| Crystal | Symmetry | System | Method | Strain energy [meV atom⁻¹] | Direction-averaged in-plane stress σ$_{ip}$ (positive for tension) [GPa] |
|---|---|---|---|---|---|
| InGaPAs | P$\bar{4}$m2 | -1.2% isotropic strain within the (110) plane | DFT (PBEsol) | 2.344 | -1.271 |
| Pb$_6$PAs$_3$ | R$\bar{3}$m | +1% isotropic strain within the (0001) plane | DFT (PBE) | 0.756 | 0.388 |